First-principles data

crystal & space group & system & functional & remark & result \\
\hline
ZB GaN containing 16.7% magnesium and 8.33% tantalum (cation basis) & - & zero pressure, one Ga36Mg8Ta4N48 SQS & r2SCAN+rVV10 & - & V/N_cation 23.63 Å3 \\
Mo(110) with 0.5 ML O in threefold hollows, (2×1) & - & band of the symmetric Mo-N stretch of NH2 bonded to two Mo (one mode per cell) at the reacting site after the step NH3 → NH2* + H* (NH3 dissociates at a bond to H), lateral cell size 1.1 nm² & r2SCAN+rVV10 & the product may have lower forms & average length of the bonds undergoing the stretching vibration 2.168 Å; longitudinal Cartesian force constant between the bonded atoms 7.3 eV/Å² \\
6L MoS2 with AbA-BcB-CaC-AbA-CaC-AbA stacking & - & anion positions in capital letters, lowest atomic plane first & LDA & not checked against measurements & energy of the valence band top measured from the vacuum level above -5.458 eV; conduction band edge Ec relative to the vacuum level on the upper side -4.725 eV \\
slab model of the monoclinic HfO2 (001) surface (P21/c, free-standing, 2 cation layers) & - & with 2 adsorbed H2O per face in a 26 Å² surface unit cell & LDA on r2SCAN+rVV10 geometries & the same calculation in r2SCAN+rVV10 missed its lab check; the bare film is only metastable & average adsorption energy E_ads per H2O molecule, referenced to the clean slab (negative if favourable) -2.119 eV \\
cubic Sc2O3 & Ia-3, No. 206 & Zr–N complex (Zr_{Sc}–N_{O}), charge -2, C1 symmetry, local vibrational mode: the only one & RPBE at r2SCAN's lattice & its lab check passed, but had no case like this; may lie within the host's longitudinal optical band & harmonic vibrational frequency 712 1/cm \\
SnSSe on HfSe2 with the Se plane at the interface (Se-Sn-S upward), AbC CbA stacking & - & sites labeled bottom to top, uppercase for anions and lowercase for cations, strained to the same lattice parameter & rev-vdW-DF2 & not checked against measurements; sensitive to the choice of valence shells & energy measured from that of the AbC AcB stacking sequence 78.33 meV per unit cell; van der Waals gap (distance between facing atomic planes) 3.660 Å \\
elementary step Al(CH3CH(CH2)CH3)3* + RuCl4* → Al(CH3CH(CH2)CH3)3Cl* + RuCl3* over RuAl(100) with Al termination & - & - & RPBE//rev-vdW-DF2 & a lower minimum lies just before the saddle; further bonds break past the saddle & transition-state energy relative to the separately adsorbed reactants 0.67 eV \\
the gas-phase dissociative ionization e⁻ + Mn(SiH3)(CO)4 → Mn(SiH3)(CO)3 + CO⁺ + 2 e⁻ & - & - & PBE0-D3(BJ)//ωB97X-D3(BJ) & not checked against measurements; the double hybrid and the other functionals disagree; a ground state's spin is unsure & thermodynamic energy threshold E_thr at 0 K 15.51 eV \\
amorphous Ga-Zn oxide (Ga:Zn = 1:2) & - & Ga atom (bonded to 4 O; 3.30 Å from the defect) at an O vacancy (charge 0; the missing O was bonded to 1 Ga and 3 Zn; nearest metals Zn at 1.7 Å, Zn at 1.8 Å, Zn at 1.9 Å, Ga at 3.0 Å and Zn at 3.2 Å) & r2SCAN & not checked against measurements; a learned potential made the glass; includes a lasting rearrangement of the glass; with the core hole its sign may differ & initial-state Ga 1s core-level shift (CLS) from the mean Ga binding energy in the defect-free film -0.15 eV; initial-state gallium 1s core-electron binding energy minus that of the same atom without the defect -0.18 eV \\
amorphous gallium zinc oxide with an atomic Ga:Zn ratio of 1:1 & - & O atom (bonded to 1 Ga and 2 Zn at 1.81 to 1.93 Å), sample 4, generated by quenching, no defect introduced & LAK on r2SCAN geometries & such values missed their lab check; a learned potential made the glass & ¹⁷O C_Q 4.71 MHz \\
hydroxylated wurtzite ZnO(10-10), with 3.0 terminal OH, 3.0 bridging OH and 3.0 H2O per nm² & - & O atom (in CHO2; bonded to C; accepting 2 H bonds from O) of reacted HCOOH (split into CHO2 (on Zn) and H (on O)), coverage 0.75 per nm² & HSE06 ΔSCF on r2SCAN+rVV10 geometries & other products may be lower & binding energy Eb of the oxygen 1s level with respect to the vacuum level of the surface without adsorbates (calibrated to one measured line) 536.64 eV; O 1s CLS relative to the substrate component 1.68 eV \\
amorphous In-Ga-Zn-O (In:Ga:Zn = 3:2:1) & - & Ga atom (with a share of the trapped electrons; neighbours O at 1.90, 1.94, 1.96 and 2.14 Å; nearest metal In at 2.60 Å; 2.17 Å from the defect) at an O vacancy with one H 2.3 Å away (charge -1; as H on metal; the missing O was bonded to 2 In and 2 Ga; the metals nearest to the vacant site are In at 1.8 Å, Ga at 2.2 Å, In at 2.4 Å, Ga at 2.4 Å and In at 2.8 Å) & r2SCAN & such values missed their lab check; a learned potential made the glass; metals trap two of the electrons, and in HSE06 such forms are almost never as stable as charge +1; the sign means little, as η is near 1 & ⁷¹Ga quadrupole coupling C_Q (eQV_zz/h) -15.9 MHz; asymmetry parameter of the nuclear quadrupole interaction 0.94 \\
bare Rh(111) surface & - & ordered monolayer of the amine C10H6F17N (R-NH2 → RNH2*, R = 1H,1H,2H,2H-perfluorodecyl) & BEEF-vdW on rev-vdW-DF2 geometries & this kind of calculation missed its lab check & surface density that minimises the energy per adsorbed molecule (2.3, 2.68 and 3.22 compared) 2.68 molecules/nm² \\
ZrCl4 on fluorinated α-Al2O3(1-102) (8.2 terminal and 8.2 bridging F per nm²) & - & adsorbed as the whole molecule, 0.82 per square nanometre & rev-vdW-DF2//r2SCAN+rVV10 & not checked against measurements; partly dissociated, with a bond stretched by over 18%; the surface is metastable, as it has a lower form; a bond of the surface opens & adsorption energy (negative if bound) -1.57 eV \\
HCOO on Ru(0001) with 5.9 preadsorbed O atoms per nm² & - & simulation cell of 1.02 nm² in the surface plane & r2SCAN+rVV10//rev-vdW-DF2 & the same calculation in rev-vdW-DF2 missed its lab check on clean surfaces & formation energy relative to H2O(g), CH4(g) and H2(g) 0.96 eV; shift in adsorption energy vs. the clean surface (positive if weaker) 0.22 eV \\
InGaZnO4 & P2/m & Ga on Zn's site next to Zn on Ga's site, with its cations ordered, net spin 1 μB at charge +1 and 0 μB at charge 0, in a metastable form at charge +1 & HISS & this method missed its lab check & (0/+) level relative to the valence band maximum 0.66 eV; (0/+) level's depth below the conduction band minimum 3.38 eV \\
amorphous gallium zinc oxide with an atomic Ga:Zn ratio of 2:1 & - & Zn atom (with a share of the trapped electrons; neighbours O at 1.99, 2.10 and 2.35 Å; nearest metal Ga at 2.37 Å; 3.24 Å from the defect) at an O vacancy holding one H (charge -1; as H on metal; the missing O was bonded to 2 Ga and 2 Zn; nearest metals Ga at 1.6 Å, Ga at 2.1 Å, Zn at 2.4 Å, Zn at 3.3 Å and Zn at 3.4 Å) & LAK ΔSCF on r2SCAN geometries & not checked against measurements; a learned potential made the glass; metals trap two of the electrons; includes a lasting rearrangement of the glass; without the cell's charged background, about 0.2 eV higher per unit of positive charge & Zn 2p core-level binding energy shift relative to the Zn average in the defect-free film 0.10 eV \\
4H-SiC & - & Si–Mg complex (Si_{C}–Mg_{Si}), cubic-like C and Si lattice sites, q = +1: m_tot = 1 μ_B, q = 0: m_tot = 0 μ_B, metastable geometry used for q = +1 & DD-r2SCAN & one charge is never the lowest (negative U); such barriers missed their lab check, and real ones can be far lower & hole capture barrier Eb (classical, CCD, initial charge state q = 0) 0.16 eV; Marcus barrier for hole capture in charge state 0 0.13 eV \\
cubic ZnS & - & C-on-S substitution & r2SCAN with HSE06 band edges & a charge may not be stable; an unsure finite-size correction; the host's gap may be too narrow & (3+/4+) level relative to the valence band maximum 0.05 eV; (3+/4+) level's depth below the conduction band minimum 3.33 eV \\
free-standing (111) slab of polar orthorhombic (Pca21) ZrO2 with 6 cation layers & - & polarization along c, 1 OH⁻ added on the face P points toward and 1 H⁺ on the face it points away from, 2 Gd replacing Zr with 1 O vacancy per 46 Å² cell, dopants in the first cation layer of the face P points away from & LDA on r2SCAN+rVV10 geometries & not checked against measurements; includes a lasting rearrangement of the host; sensitive to the arrangement of H & Δ[E_vac(+P face) − E_vac(−P face)] on doping 0.68 eV \\
elementary step Ir(CH2CCH2)(CO)3* → Ir(CO)3* + CH2CCH2* over Ir(111) in the presence of 6.2 preadsorbed CH3C species per nm² & - & simulation cell of 1.61 nm² in the surface plane & r2SCAN+rVV10//rev-vdW-DF2 & the same calculation in rev-vdW-DF2 missed its lab check on clean surfaces' barriers; an adsorbed state may be short-lived & activation energy (Ea) relative to the adsorbed reactant state 0.33 eV \\
rutile TiO2 & P42/mnm, No. 136 & Hg-on-Ti substitution, charge -1, spin 1/2, about Ci symmetry, nucleus: O with 2 Ti at 1.93 to 1.94 Å and 1 Hg at 2.13 Å, 2.13 Å from the atom with the most spin, mean of 2 alike & HSE06 & this charge is never the stable one & local p-channel spin population (PAW-sphere projection) 0.196 electrons \\
SiH(NMe2)3 adsorbed on hydroxylated β-Ga2O3(010), with 5.8 terminal OH and 5.8 bridging OH per nm² & - & adsorbed as the whole molecule, 0.73 per square nanometre & r2SCAN+rVV10 & - & q_ads (Bader, net) 0.07 e; VL shift upon adsorption -0.42 eV \\
elementary step N(CH3)2* → CH3NCH2* + H* on the Al termination of Al3Ta(110) at 8.6 nm⁻² O precoverage & - & simulation cell of 1.4 nm² in the surface plane & optB88-vdW//rev-vdW-DF2 & the same calculation in rev-vdW-DF2 missed its lab check on clean surfaces' barriers; the layer has a lower arrangement that the search missed; the surface itself rearranges; counts from the reactant's rearranged layer; the search may have missed a lower arrangement of the layer & ΔETS relative to the clean surface (gas-phase reference for both) -0.42 eV \\
amorphous indium zinc oxide with an atomic In:Zn ratio of 5:1 & - & O atom (bonded to 4 In; 2.86 Å from the defect) at an O vacancy (charge +2; the missing O was bonded to 2 In and 1 Zn; nearest metals Zn at 2.3 Å, In at 2.5 Å, In at 2.9 Å, Zn at 3.2 Å and In at 3.2 Å) & LAK on r2SCAN geometries & such values missed their lab check; a learned potential made the glass & ¹⁷O C_Q 3.85 MHz \\
amorphous Ta2O5 with a surface OH density of 4.7 nm⁻² & - & surface O atom (bonded to 2 Ta, and to Hf of the adsorbate; 1.9 Å below the adsorbate-free surface's top heavy atom) beside the adsorbed product of the step O-H* + O-Hf(NEtMe)3* → (O)2Hf(NEtMe)2* + HNEtMe (earlier: Hf(NEtMe)4 binds at O-H and loses NEtMe as HNEtMe), coverage 0.79 × 10¹⁴ cm⁻² & PBEsol ΔSCF on r2SCAN+rVV10 geometries & its lab check passed, but had no case like this; one small patch, and a learned potential made the glass; the surface is metastable, as it has a lower form; the product may have lower forms & binding energy Eb of the oxygen 1s level with respect to the vacuum level of the surface without adsorbates (calibrated to one measured line) 535.21 eV; O 1s CLS relative to the substrate component -0.13 eV \\
ceria (CeO2) & - & Sc-on-Ce substitution, total magnetic moment 1 μB for q = 0 and 0 μB for q = -1 & HISS & - & total mass-weighted distortion ΔQ (0/-1) 4.09 amu^½ Å; maximum atomic displacement between charge states 0 and -1 0.34 Å \\
W & Pm-3n, No. 223 & Na diffusing by the vacancy mechanism, substitutional on the W site, paired with V_W & PBEsol on r2SCAN geometries & not checked against measurements & migration barrier Em (∥ [010]) 3.35 eV; upper bound on the migration barrier for three-dimensional diffusion 3.56 eV; peak energy of the highest impurity–vacancy exchange step, measured from the most strongly bound impurity–vacancy pair 2.80 eV; solute–vacancy binding enthalpy at 0 K (positive when the pair is bound) 1.11 eV \\
Al7BN8 & Cm & Ce on B's site, an ordered alloy & DD-RSH-CAM & not checked against measurements & most positive stable charge state 1 e \\
gas-phase protolysis Ti(N(CH3)2)2Cl2 + HCOOH → Ti(N(CH3)2)(HCOO)Cl2 + HN(CH3)2 & - & - & CCSD(T)//ωB97X-D3(BJ) & the same calculation in ωB97M-V missed its lab check on transition metals' reaction enthalpies & heat of reaction ΔH at 298 K -36.4 kJ/mol \\
amorphous Si2N2O & - & reaction Si-O + CH3OH → Si-OCH3 + H-O of one molecule with one Si-O bond, at one 1.64 Å bond picked as typical, with the attacked Si bonded to 1 O and 3 N, and the leaving O to 2 Si at an angle of 128° to the bond & r2SCAN+rVV10 & a learned potential made the glass; other bonds change too; the attacked bond doesn't fully break & zero-point contribution to the energy of reaction (referenced to the isolated molecule and pristine glass) 0.12 eV \\
ZB Al0.75Sc0.25N containing 8.33% zinc and 8.33% hafnium (cation basis) & - & zero pressure, one Al28Sc12Hf4Zn4N48 SQS & r2SCAN+rVV10 & - & effective CN of Al 4.0; average bond length of Al 1.911 Å; effective CN of Sc 3.9; average bond length of Sc 2.069 Å; effective CN of Zn 3.9; average bond length of Zn 2.043 Å \\